First-principles data

tetragonal SrTiO3 (space group I4/mcm), neutral O vacancy (6-fold site), 40-atom cell by PBEsol → average displacement of first-nearest-neighbor atoms away from the defect site 0.140 angstrom, largest host-atom relaxation distance 0.160 angstrom
C15 HfZn2 (space group Fd-3m), neutral Zn vacancy, 24-atom cell by PBE → average displacement of first-nearest-neighbor atoms away from the defect site -0.077 angstrom, largest host-atom relaxation distance 0.082 angstrom
PtPdSe4 (space group P21/c), neutral Pd vacancy, 24-atom cell by PBEsol → average displacement of first-nearest-neighbor atoms away from the defect site 0.079 angstrom, largest host-atom relaxation distance 0.258 angstrom
BiSb₃Se₂Te₄ (space group #8), neutral antimony-on-tellurium antisite (site 2 of 4), 30-atom cell by PBE+D3(BJ) → average displacement of first-nearest-neighbor atoms away from the defect site -0.106 angstrom, largest host-atom relaxation distance 0.113 angstrom